Simulation summary

Task: estimate the r²SCAN result for the (10-13) surface of NbTiN2 in #194.
Answer: γ_surf 1.92 J/m^2

Task: estimate the GGA-PBEsol result for the (211) surface of AgMg3 in #221.
Answer: γ_surf 0.82 J/m^2

Task: estimate the r²SCAN result for the (110) surface of Be2AcSmO5 in #14.
Answer: γ_surf 1.26 J/m^2

Q: What does r²SCAN give for the (10-1) surface of ZrMg4N4 in #2?
A: The γ_surf is 1.29 J/m^2.

Task: estimate the r²SCAN result for the (100) surface of B1 lanthanum phosphide.
Answer: γ_surf 0.66 J/m^2

Task: estimate the r²SCAN result for the (111) surface of ThPd6O8 in #225.
Answer: γ_surf 1.68 J/m^2

Q: What does r2SCAN+rVV10 give for the (111) surface of Cd8Mg2Sb3As17 in #5 (remark: perhaps lowered by a distortion)?
A: The γ_surf is 0.68 J/m^2.

Task: estimate the r²SCAN result for the (102) surface of AlGaHgSiAs4 in #82.
Answer: γ_surf 0.61 J/m^2

Q: What does r2SCAN+rVV10 give for the (01-12) surface of SnPrNaS3 in #156?
A: The γ_surf is 0.49 J/m^2.

Q: What does r2SCAN+rVV10 give for the (0001) surface of Cu3NaS2 in #166 (remark: may be polar)?
A: The γ_surf is 0.74 J/m^2.

Task: estimate the r²SCAN result for the (01-18) surface of Ti3Mo4C7 in R3m.
Answer: γ_surf 2.90 J/m^2

Task: estimate the r²SCAN result for the (10-2) surface of MoNb4Ti2Hf in #12.
Answer: γ_surf 2.19 J/m^2

Q: What does r2SCAN+rVV10 give for the (0001) surface of WS2 (tungsten disulfide) in #160?
A: The γ_surf is 0.19 J/m^2.

Task: estimate the r2SCAN+U result for the (111) surface of BiFeO3 in P4mm.
Answer: γ_surf 0.96 J/m^2

Q: What does r²SCAN give for the (100) surface of (SF3)(BF4) in I-42m?
A: The γ_surf is 0.03 J/m^2.

Q: What does r2SCAN+U give for the (211) surface of Mn2Rb4Cs2O5 in #136?
A: The γ_surf is 0.34 J/m^2.

Q: What does r²SCAN give for the (11-20) surface of Rb2Mo3O12Te in #159 (remark: may be polar)?
A: The γ_surf is 0.52 J/m^2.

Task: estimate the r2SCAN+rVV10 result for the (001) surface of Ge5AsTe4 in #139.
Answer: γ_surf 0.28 J/m^2

Q: What does GGA-PBEsol give for the (101) surface of Ba2Pd in I41/amd?
A: The γ_surf is 0.41 J/m^2.

Task: estimate the r2SCAN+rVV10 result for the (010) surface of MgAg2GeTe4 in #7.
Answer: γ_surf 0.30 J/m^2

Q: What does r2SCAN+rVV10 give for the (01-15) surface of CuNdCsTe3 in #160?
A: The γ_surf is 0.35 J/m^2.

Q: What does r²SCAN give for the (0001) surface of ScBiTeO6 in #163 (remark: may be polar)?
A: The γ_surf is 1.90 J/m^2.

Task: estimate the r²SCAN result for the (10-10) surface of KF (potassium fluoride) in #194.
Answer: γ_surf 0.33 J/m^2

Task: estimate the r²SCAN result for the (110) surface of Au3Nd3As4 in #220.
Answer: γ_surf 0.84 J/m^2